Mg8Ti4O7N5 [C2/m] was studied in r2SCAN, where its density equals 4.16 g/cm³, its energy above competing phases equals 24 meV/atom, its cohesive energy equals 5.64 eV/atom and its states at Fermi level equals 0.15 per eV per atom.